Computed values

When a (110)-oriented surface of Fe2Co2Pd (space group #139) (7.9 Å thick) is calculated with PET-OMat-S (machine-learned potential), the surface formation energy is 2.02 J m-2.
When a (110)-oriented surface of Ca2CdSb2 (space group #62) (7.7 Å thick) is calculated with PBEsol, the surface formation energy is 0.83 J m-2.
When the (110) surface of Ti3MoGa2 (space group P4/mmm) (4.5 Å film) is calculated with HSE06 (remark: doubtful: it includes the strain energy of another functional's geometry), the surface formation energy is 2.10 J m-2.
We ran HSE06 on a neutral Fe vacancy in YNb2Fe2 (space group #139) (25-atom supercell, referenced to the pure elements) (remark: doubtful: it includes the strain energy of another functional's geometry) and found that its ΔEf is -3.32 eV.
When a (110)-oriented surface of CaAuInGa (space group #36) (12.5 Å thick) is calculated with MS1, the work function φ is 2.95 eV.
When Sn substituting for As in thortveitite-type Ca2As2O7 (space group #12) (1/6 substitution) is calculated with PBEsol+D3(BJ) (remark: doubtful: it includes the strain energy of another functional's geometry), the substitution energy E_sub is 2.08 eV.
We ran RS-DDH on BaCaScTaO6 (space group #216) and found that its theoretical bandgap is 5.08 eV.
When Se substituting for Sb (site 3 of 4) in Ga8As3Sb5 (space group #38) (1/10 substitution) is calculated with r²SCAN+D3(BJ), the theoretical largest Eg near the Fermi energy is 0.340 eV and the theoretical HOMO-LUMO gap is 0.000 eV.
We ran r2SCAN on the (110) surface of Y5Bi4S (space group I4/m) (13.6 Å film) and found that its surface formation energy is 0.81 J m-2.
When tetragonal Pt3Al (space group #127) is calculated with vdW-DF3-opt1, the D(E) averaged from about 0.4 eV below to about 0.4 eV above EF is 0.538 states/eV per atom.
We ran PET-MAD-S 1.6 (machine-learned potential) on neutral antisite Al on the Mg sublattice in MgSc2Al9 (space group #123) (48-atom supercell, referenced to the pure elements) and found that its ΔEf is 0.10 eV.
When a (11-20) film of In2CoNiSb2 (approximately 9 Å thick, {110} in cubic notation, with gold replacing the outermost cobalt) is calculated with PBEsol (remark: doubtful), the work function φ is 4.35 eV.